metal-insulator-metal stack (monoclinic HfO$_{2}$(010), W(110) electrodes, O excess of 5.6 atoms/nm²), interstitial H (3.3 Å into the electrode from the electrode's outer plane; nearest its centre are H at 0.0 Å, W at 1.8 Å and W at 1.8 Å) in a stack
functional: PBEsol on r2SCAN geometries
remark: atoms' shifts narrowly missed their lab check; one small model of the interface
defect-induced W 4f BE shift without final-state effects (mean of 3 atoms 1.8 Å from the defect center): 0.10 eV
defect-induced W 4f BE shift in the initial-state approximation (one atom, 1.9 Å from the defect center): 0.11 eV
defect-induced W 4f BE shift without final-state effects (mean of 2 atoms 2.8 Å from the defect center): 0.05 eV
defect-induced W 4f BE shift without final-state effects (mean of 2 atoms 2.9 Å from the defect center): 0.05 eV
defect-induced W 4f BE shift without final-state effects (mean of 4 atoms 3.6 Å from the defect center): 0.02 eV
defect-induced W 4f BE shift without final-state effects (mean of 4 atoms 3.7 Å from the defect center): 0.02 eV